First-principles data

formula; space group; functional; result; observed
ZnCu₂Ge₅P₈; C2, No. 5; r2SCAN; "mass density 4.31 g cm⁻³; atomization energy per atom 3.66 eV per atom"; -
cubic double perovskite OsScBa₂O₆; -; r2SCAN; "mass density 7.41 g cm⁻³; energy relative to competing phases -119 meV/atom; atomization energy per atom 6.12 eV per atom"; -
Ba₆Ge₅N₂; Pmmn, No. 59; r2SCAN; "mass density 5.27 g cm⁻³; energy relative to competing phases -3 meV/atom; atomization energy per atom 3.91 eV per atom; N(EF) 0.19 per eV per atom"; -
PdNb₂S₆; C2/m, No. 12; r²SCAN+rVV10; "mass density 4.60 g cm⁻³; energy relative to competing phases -11 meV/atom; atomization energy per atom 5.02 eV per atom; N(EF) 0.14 per eV per atom"; -
NaPt8; C2/m; r2SCAN; "mass density 19.11 g cm⁻³; energy relative to competing phases 54 meV/atom; atomization energy per atom 5.26 eV per atom; N(EF) 1.30 per eV per atom"; -
GaAc₂N₃; P2₁/c, No. 14; r²SCAN+rVV10; "mass density 9.11 g cm⁻³; energy relative to competing phases 23 meV/atom; atomization energy per atom 5.38 eV per atom"; -
SrYTe2; R-3m; r2SCAN; "mass density 5.47 g cm⁻³; energy relative to competing phases 40 meV/atom; atomization energy per atom 4.37 eV per atom; N(EF) 0.45 per eV per atom"; -
Sn₄Sr₃Se; I4/mcm, No. 140; r²SCAN+rVV10; "mass density 5.61 g cm⁻³; energy relative to competing phases -3 meV/atom; atomization energy per atom 3.87 eV per atom; N(EF) 0.07 per eV per atom"; -
gamma-calcium metaphosphate; Cc, No. 9; r2SCAN; "mass density 2.79 g cm⁻³; energy relative to competing phases -16 meV/atom; atomization energy per atom 5.60 eV per atom"; CaP2O6 (phase not stated): density = 2.82 g/cm³ (298 K)
Ga₃V₅O; P6₃/mcm, No. 193; r2SCAN; "mass density 6.79 g cm⁻³; energy relative to competing phases 41 meV/atom; atomization energy per atom 4.55 eV per atom; N(EF) 0.47 per eV per atom"; -
germanium nitride; P31c, No. 159; r²SCAN+rVV10; "mass density 5.27 g cm⁻³; energy relative to competing phases -199 meV/atom; atomization energy per atom 4.71 eV per atom"; density = 5.25 g/cm³ (α)
La₆AsS₅; C2/m, No. 12; PBEsol; "mass density 5.88 g cm⁻³; energy relative to competing phases 1 meV/atom; N(EF) 0.50 per eV per atom"; -